Crystal  System  Functional  Remark  Result
FE KNbO3 (tetragonal, P4mm, (001) orientation) between the Ir-terminated faces of two IrAl(001) electrodes shorted together  17-cation-layer film, KO termination, CsCl-structured IrAl strained to the film lattice, abrupt monodomain model, polarization pointing from the first layer to the last  r2SCAN+rVV10  not checked against measurements; the electrode is strained by up to 6.1%  out-of-plane polar cation-anion offset in cation plane 13 0.06 Å; out-of-plane polar cation-anion offset in cation plane 14 0.11 Å; out-of-plane polar cation-anion offset in cation plane 15 0.04 Å; out-of-plane polar cation-anion offset in cation plane 16 0.14 Å; out-of-plane polar cation-anion offset in cation plane 17 -0.30 Å
FE KNbO3 (tetragonal, P4mm, (001) orientation) between the Co-terminated faces of two CoAl(001) electrodes shorted together  17-cation-layer film, NbO2 termination, CsCl-structured CoAl strained to the film lattice, abrupt monodomain model, polarization pointing from the first layer to the last  r2SCAN+rVV10  not checked against measurements  out-of-plane polar cation-anion offset in cation plane 13 0.10 Å; out-of-plane polar cation-anion offset in cation plane 14 0.05 Å; out-of-plane polar cation-anion offset in cation plane 15 0.09 Å; out-of-plane polar cation-anion offset in cation plane 16 0.04 Å; out-of-plane polar cation-anion offset in cation plane 17 0.11 Å
short-circuited Pt(001)/BaTiO3(001)/Pt(001) capacitor with a tetragonal P4mm film  17 cation planes thick, ending in BaO, fcc Pt strained to fit the film, abrupt single-domain model, planes counted from the interface that the polarization points away from  r2SCAN+rVV10  not checked against measurements  out-of-plane polar cation-anion offset in cation plane 13 0.15 Å; out-of-plane polar cation-anion offset in cation plane 14 0.16 Å; out-of-plane polar cation-anion offset in cation plane 15 0.16 Å; out-of-plane polar cation-anion offset in cation plane 16 0.15 Å; out-of-plane polar cation-anion offset in cation plane 17 0.18 Å
short-circuited Cr(001)/PbTiO3(001)/Cr(001) capacitor with a tetragonal P4mm film  17 cation planes thick, ending in TiO2, bcc Cr strained to fit the film, abrupt single-domain model, planes counted from the interface that the polarization points away from  r2SCAN+rVV10  not checked against measurements  out-of-plane polar cation-anion offset in cation plane 13 0.29 Å; out-of-plane polar cation-anion offset in cation plane 14 0.36 Å; out-of-plane polar cation-anion offset in cation plane 15 0.25 Å; out-of-plane polar cation-anion offset in cation plane 16 0.31 Å; out-of-plane polar cation-anion offset in cation plane 17 0.17 Å
tetragonal BaTiO3(001) film (space group P4mm) between two short-circuited RuO2-terminated SrRuO3(001) electrodes  ferroelectric thickness 17 cation layers, BaO terminal planes, -2% strain along both in-plane axes, cubic perovskite SrRuO3 contacts strained to match the film, abrupt interfaces, one domain, first layer next to the electrode that P points away from  r2SCAN+rVV10  not checked against measurements  out-of-plane polar cation-anion offset in cation plane 13 0.13 Å; out-of-plane polar cation-anion offset in cation plane 14 0.15 Å; out-of-plane polar cation-anion offset in cation plane 15 0.13 Å; out-of-plane polar cation-anion offset in cation plane 16 0.14 Å; out-of-plane polar cation-anion offset in cation plane 17 0.15 Å
VN(001)/P4mm-KNbO3(001)/VN(001) capacitor under short-circuit boundary conditions  17 cation planes thick, ending in NbO2, rock-salt VN strained to fit the film, abrupt single-domain model, planes counted from the interface that the polarization points away from  r2SCAN+rVV10  not checked against measurements  out-of-plane polar cation-anion offset in cation plane 13 0.12 Å; out-of-plane polar cation-anion offset in cation plane 14 0.06 Å; out-of-plane polar cation-anion offset in cation plane 15 0.09 Å; out-of-plane polar cation-anion offset in cation plane 16 0.03 Å; out-of-plane polar cation-anion offset in cation plane 17 0.03 Å
short-circuited Ag(001)/BaTiO3(001)/Ag(001) capacitor with a tetragonal P4mm film  17 cation planes thick, ending in BaO, fcc Ag strained to fit the film, abrupt single-domain model, planes counted from the interface that the polarization points away from  r2SCAN+rVV10  not checked against measurements  out-of-plane polar cation-anion offset in cation plane 13 0.07 Å; out-of-plane polar cation-anion offset in cation plane 14 0.09 Å; out-of-plane polar cation-anion offset in cation plane 15 0.07 Å; out-of-plane polar cation-anion offset in cation plane 16 0.09 Å; out-of-plane polar cation-anion offset in cation plane 17 0.08 Å
short-circuited Pd(001)/BaTiO3(001)/Pd(001) capacitor with a tetragonal P4mm film  16 cation planes thick, ending in TiO2 below and BaO above, fcc Pd strained to fit the film, abrupt single-domain model, polarized toward the top interface, reached by spontaneous reversal from the opposite polarity, planes counted from the interface that the polarization points away from  r2SCAN+rVV10  not checked against measurements  out-of-plane polar cation-anion offset in cation plane 13 0.14 Å; out-of-plane polar cation-anion offset in cation plane 14 0.14 Å; out-of-plane polar cation-anion offset in cation plane 15 0.14 Å; out-of-plane polar cation-anion offset in cation plane 16 0.14 Å